rVV10 run on trigonal Ga₅In₃S₃Se₅ (P3m1) finished: hole effective mass mh* harmonically averaged over directions = 0.140 m_e, Voigt–Reuss–Hill shear modulus = 16.81 GPa, Hill Young's modulus EH = 42.70 GPa, C11 = 78.62 GPa, C12 = 24.39 GPa
r2SCAN run on triclinic Li₃NaO₆Sn₂ (P1) (remark: doubtful) finished: hole effective mass mh* harmonically averaged over directions = 2.296 m_e
r2SCAN run on orthorhombic Al₂F₇K (Cmmm) (remark: doubtful) finished: hole effective mass mh* harmonically averaged over directions = 3.874 m_e
r2SCAN+D3(BJ) run on monoclinic As₄GeHfSn₂ (Cm) finished: hole effective mass mh* harmonically averaged over directions = 0.647 m_e